{"formula": "Sn2PbZnO6", "sg": "R3, #146", "xc": "MACE-MPA-0 (machine-learned potential)", "minimum optical phonon frequency ω_min at the Γ point (imaginary modes negative) [cm^-1]": 67.31}
{"formula": "lithium thioantimonite", "sg": "R-3, #148", "xc": "r2SCAN", "unit-cell parameter a [Å]": 7.110, "cell parameter along the c axis [Å]": 20.07, "mass density [g cm⁻³]": 2.708, "mean distance to the closest neighbouring atom [Å]": 2.465, "minimum first-shell coordination distance d_min of S [Å]": 2.458, "longest S–neighbour distance in the first coordination sphere [Å]": 2.507}